First-principles data

| Crystal | Method | Remark | Result |
|---|---|---|---|
| the reaction SiClCH3* → CH3* + SiCl* on Co/Si-terminated CoSi2(110) | optB88-vdW//rev-vdW-DF2 | not checked against measurements | reaction energy with each species adsorbed separately -0.04 eV |
| reaction Ni(EtCp)2* → Ni(cyclo[C(CHCH3)CHCHCHCH])(EtCp)* + H* on Al-terminated NiAl(100) | harmonic transition-state theory on r²SCAN+rVV10//rev-vdW-DF2 | the same calculation in rev-vdW-DF2 missed its lab check on barriers | log₁₀ of the forward rate constant k_f (s⁻¹) at 200 °C 5.3; log₁₀ of the forward rate constant k_f (s⁻¹) at 300 °C 6.7; log₁₀ of the forward rate constant k_f (s⁻¹) at 400 °C 7.8; common logarithm of the reaction probability per molecule striking the surface from the gas at 300 °C 0.0 |